Calculated properties

- Al2TeSe (P-6m2): r²SCAN+D4 hole mass (harmonic mean over directions) 0.450 m_e
- zinc blende indium phosphide (F-43m), under uniaxial strain of -1% in the [111] direction: GW (G₀W₀@PBE) theoretical smallest direct gap 1.254 eV; vs lab value: unstrained InP (F-43m): band gap 1.34 eV (298 K)